Calculated properties

Crystal; Space group; System; Theory; Remark; Substitution energy E_sub [eV]
In6GaAs7; Cm; Te substituting for As (site 3 of 7), 1 in 21; DFT (PBEsol); doubtful; 0.1
HfFe6Ge4Si2; #191; Fe-site Co, 1 in 18; SevenNet-0 (machine-learned potential); -; -0.1
hexagonal GeSb4Te7; P-3m1; Y substituting for Sb (site 1 of 2), 1 in 12; optB88-vdW; doubtful: it includes the strain energy of another functional's geometry; -3.4
Zr3GeO8; #121; Zr-site Sn (8-fold site), 1 in 12; r2SCAN+SOC; -; 6.6
Ca2Al2O5; #69; Al-site In (4-fold site), 1 in 8; DFT (r2SCAN); -; 4.6
TiWMn4; #216; Ti-site Zr, 1 in 4; DFT (r2SCAN); -; 0.6
GeSi3C3Sn; #5; C-site B (site 4 of 4), 1 in 12; DFT (PBEsol); -; 0.2
MgCu2SnSe4; #31; Cu-site Cd, 1 in 8; hybrid DFT (HSE06); -; 0.4
B20 NiSi; P213; Rh substituting for Ni, 1 in 16; OFR2; doubtful: it includes the strain energy of another functional's geometry; -0.7
orthorhombic LaInO3; -; In-site Rh, 1 in 8; r2SCAN+rVV10; doubtful: it includes the strain energy of another functional's geometry; 2.3
LiUO3; R3c; Hg substituting for Li, 1 in 8; vdW-DF2; doubtful: it includes the strain energy of another functional's geometry; 5.7
vacancy-ordered double perovskite Rb2HfCl6; -; Hf-site Te, 1 in 4; r2SCAN+D3(BJ)-ATM; -; 7.3
ordered Mg0.5Cd0.5S; #115; Mg-site Cu, 1 in 8; MACE-MPA-0 (machine-learned potential); -; 2.6
Fe2NiTe2; -; Fe-site vanadium in a sheet, 1 in 8; MACE-MPA-0 (machine-learned potential); -; -0.7
L12 PtNi3; #221; Ni-site Hf, 1 in 24; PET-OMat-S (machine-learned potential); -; -2.0
ZrNi2Si2; #139; Si-site Co, 1 in 10; BEEF-vdW; -; 2.0
TiCr; P63/mmc; V substituting for Cr, 1 in 18; hybrid DFT (HSE06); doubtful: the cells may differ in a second way, such as a distortion that only some of them made, so their differences needn't come from the stated change; -1.0
Sn5Ge5Si2; #6; Ge-site Sb (next to 2 Ge and 2 Sn), 1 in 10; DFT (r2SCAN); doubtful; 0.4
In7P3As4; #146; As-site Te (site 2 of 2), 1 in 8; hybrid DFT (HSE06); doubtful: it includes the strain energy of another functional's geometry; 0.9
ScHfZr2N; #10; Sc-site Bi, 1 in 6; hybrid DFT (HSE06); doubtful: the cells may differ in a second way, such as a distortion that only some of them made, so their differences needn't come from the stated change; -0.5
WSi4C5; #156; Si-site Ga (site 2 of 4), 1 in 16; hybrid DFT (HSE06); doubtful: it includes the strain energy of another functional's geometry; 2.1
ordered Sn0.25Ge0.75; #122; Sn-site In, 1 in 8; vdW-DF-C09; doubtful: it includes the strain energy of another functional's geometry; 0.4
KAuC2; #123; Au-site Ag, 1 in 8; DFT (r2SCAN); -; 0.8
Y3Pt2AuZn3; #157; Pt-site Mn, 1 in 6; DFT (PBEsol); -; 3.2
TaW3Se5Te3; #156; Se-site Cl (site 1 of 5), 1 in 15; hybrid DFT (HSE06); doubtful: it includes the strain energy of another functional's geometry; 1.2
MnAl12; Im-3; V substituting for Mn, 1 in 4; hybrid DFT (HSE06); doubtful: it includes the strain energy of another functional's geometry; -1.8
ordered Hf0.25Zr0.75Se1.5Te0.5; #156; Se-site Bi (site 2 of 6), 1 in 18; PET-MAD-S 1.6 (machine-learned potential); doubtful: it includes the strain energy of another functional's geometry; 3.0
Hf2TiSSe5; Cm; Br substituting for Se (site 5 of 5), 1 in 15; r2SCAN+D3(BJ)-ATM; doubtful: it includes the strain energy of another functional's geometry; -0.5
Sc2AgSi2; P4/mbm; Zr substituting for Sc, 1 in 12; DFT-LDA; doubtful: it includes the strain energy of another functional's geometry; 0.0
ZrTi2N3; P-3m1; Bi substituting for Zr, 1 in 8; DFT (PBEsol); -; 8.0
Sc3RuAl2; #123; Ru-site Ni, 1 in 4; hybrid DFT (HSE06); doubtful; 1.0
TaWV2S8; #25; vanadium-site Sb (site 1 of 2), 1 in 4; rVV10; -; 4.3